Calculated properties

orthorhombic IrNiGeSi (space group Pmc2_1), -1.5% uniaxial strain along [010], other dimensions held / PBEsol / mean distance to the nearest neighbour 2.344 Å / shortest distance from Ge to its first shell of neighbours 2.335 Å / longest distance from Ge to its first shell of neighbours 2.756 Å